the gas-phase dissociation Ga(C5Me5)Me2 → Ga(C5Me5)Me + CH3 was studied in B2GP-PLYP-D3(BJ)//ωB97X-D3(BJ) (remark: not checked against measurements), where its bond dissociation energy at 0 K equals 3.02 eV.
Within CCSD(T)//ωB97X-D3(BJ), the removal of one chlorine atom from an isolated SnCl(OH) molecule to leave Sn(OH) (remark: not checked against measurements) is found to have a bond dissociation energy at 0 K of 4.13 eV.
the removal of one hydrogen atom from an isolated C2F5CH2OH molecule to leave CF3CF2CH2O (parent molecule: 2,2,3,3,3-pentafluoro-1-propanol) was studied in ωB97M-V//ωB97X-D3(BJ) (remark: not checked against measurements), where its bond dissociation energy at 0 K equals 4.47 eV.
Within CCSD(T)//ωB97X-D3(BJ), the removal of one bromine atom from an isolated CH2Br2 molecule to leave CH2Br (remark: not checked against measurements) is found to have a bond dissociation energy at 0 K of 2.71 eV.
the dissociation of gaseous InF into In and F atoms was studied in r2SCAN-D4//ωB97X-D3(BJ) (remark: not checked against measurements), where its bond dissociation energy at 0 K equals 5.39 eV.
the gas-phase dissociation Hacnac → CH3NHC(CH3)CHCO + CH3 (parent molecule: 4-methylamino-3-penten-2-one) was studied in PBE0-D3(BJ)//ωB97X-D3(BJ) (remark: not checked against measurements), where its bond dissociation energy at 0 K equals 3.61 eV.
the removal of one fluorine atom from an isolated InF2I molecule to leave InFI was studied in r2SCAN-D4//ωB97X-D3(BJ) (remark: not checked against measurements), where its bond dissociation energy at 0 K equals 4.35 eV.
Within ωB97M-V//ωB97X-D3(BJ), the gas-phase dissociation WO2(OiPr)2 → WO2(OiPr) + OiPr (remark: not checked against measurements) is found to have a bond dissociation energy at 0 K of 4.72 eV.
Within CCSD(T)//ωB97X-D3(BJ), the removal of one oxygen atom from an isolated ReOF molecule to leave ReF (remark: not checked against measurements; some of this molecule's thresholds have a large triples correction; a ground state's spin is unsure) is found to have a bond dissociation energy at 0 K of 6.63 eV.
the removal of one chlorine atom from an isolated GaCl2(OSiH3) molecule to leave GaCl(OSiH3) was studied in B2GP-PLYP-D3(BJ)//ωB97X-D3(BJ) (remark: not checked against measurements), where its bond dissociation energy at 0 K equals 4.15 eV.
Within B2GP-PLYP-D3(BJ)//ωB97X-D3(BJ), the gas-phase dissociation TiF2(NMe2) → TiF(NMe2) + F (remark: not checked against measurements) is found to have a bond dissociation energy at 0 K of 6.56 eV.
Within PBE0-D3(BJ)//ωB97X-D3(BJ), the gas-phase dissociation c-C5HF7 → C5F7 (SMILES FC1=[C]C(F)(F)C(F)(F)C1(F)F) + H (parent molecule: 1,3,3,4,4,5,5-heptafluorocyclopentene) (remark: not checked against measurements) is found to have a bond dissociation energy at 0 K of 4.94 eV.
the dissociation of gaseous (CuF)2 into its monomers was studied in ωB97M-V//ωB97X-D3(BJ) (remark: not checked against measurements), where its bond dissociation energy at 0 K equals 1.77 eV.
Within ωB97M-V//ωB97X-D3(BJ), the gas-phase dissociation BMe(OMe)2 → BMe(OMe) + OCH3 (remark: not checked against measurements) is found to have a bond dissociation energy at 0 K of 5.76 eV.
the gas-phase dissociation Si(tBu)Cl2 → SiCl2 + tBu was studied in CCSD(T)//ωB97X-D3(BJ) (remark: not checked against measurements), where its bond dissociation energy at 0 K equals 1.73 eV.
Within r2SCAN-D4//ωB97X-D3(BJ), the gas-phase dissociation Mg(SMe)2 → Mg(SMe) + SMe (remark: not checked against measurements) is found to have a bond dissociation energy at 0 K of 3.04 eV.